First-principles data

When a (110) slab of triclinic La₃AuS₆ in P-1, No. 2 (3.6 Å thick film) is calculated with HSE06, the IP is 5.82 eV.

We ran PBEsol on a (010) slab of triclinic ordered In₀.₅Al₀.₅As₀.₂₅Sb₀.₇₅ in P1, No. 1 (6.6 Å thick film) and found that its IP is 4.81 eV.

We ran HSEsol on a (110) slab of monoclinic ScSeS in C2/m, No. 12 (14.5 Å thick film) and found that its IP is 4.70 eV.

We ran HISS+SOC on the (100) surface of AlHfNbO6 in P42nm (4.7 Å film) and found that its IP is 9.39 eV.

We ran BLYP on a (100) slab of tetragonal CsSrCl₃ (7.8 Å thick film) and found that its IP is 6.06 eV.

We ran HSE06 on a (100) slab of orthorhombic CaO₂ in Pna2₁, No. 33 (10.5 Å thick film) and found that its IP is 5.09 eV.

We ran HISS on a (010) slab of monoclinic Sc₂InN₃ in C2/c, No. 15 (4.8 Å thick film) and found that its IP is 4.68 eV.

When a (11-20) slab of rhombohedral ordered In₀.₂₅Al₀.₇₅Sb in R3m, No. 160 (11.1 Å thick film) is calculated with r2SCAN, the IP is 5.00 eV.